First-principles data

r2SCAN+rVV10 gives the reaction In-O + NH3 → In-NH2 + H-O of one molecule with one In-O bond in In<sub>2</sub>O<sub>3</sub> with an amorphous structure (at one 2.15 Å bond picked for a low product, with the attacked In bonded to 6 O, and the leaving O to 4 In at angles of 95°, 103° and 124° to the bond, at the transition state) (remark: a learned potential made the glass; other bonds change too; leaves out any barrier to the bond's final parting) a net charge on the attacked In by Bader partitioning of 1.91 e, a net Bader charge on the departing O of -1.27 e, a QTAIM charge of the molecule's N atom of -1.45 e and an atoms-in-molecules (AIM) net charge of the transferred hydrogen of 0.53 e.